PtAg3 (010) surface (C2/m), film thickness 4.2 Å / DFT (r2SCAN) / avg. NN distance r_NN: 2.752 Å / geometric slab thickness excluding atomic radii: 2.818 Å / minimum distance between any two atoms: 2.528 Å
Pd6Ga8Al (R-3) / hybrid DFT (HSE06) (remark: doubtful: it includes the strain energy of another functional's geometry) / formation energy: -0.71 eV atom⁻¹
Pu3Ga (Pm-3m), (311) surface, 8.0 Å film / DFT-PBEsol (remark: not the ground state) / surface energy σ: 1.47 J/m²
MgAl4O7 (C2/c), Zn(Al) center (site 2 of 2), 1-in-16 replacement / DFT-PBEsol / total magnetization of the cell: 1 Bohr magnetons / largest atomic spin magnetic moment: 0.230 Bohr magnetons
lutetium oxyfluoride (R-3m) / r²SCAN+rVV10 / V/N: 12.2 Å^3/atom
RhBi4 (110) surface (P4/nbm), film thickness 13.3 Å / DFT (LDA) / workfunction: 3.99 eV
BaAgP (11-20) surface (P63/mmc), film thickness 8.9 Å / r²SCAN+SOC / electron affinity (EA): 2.46 eV
Pt3NiCuAl3 (R3), Pd(Ni) center, 1-in-4 replacement / DFT (r2SCAN) / DOS near E_F (about ±0.4 eV): 0.393 states/eV per atom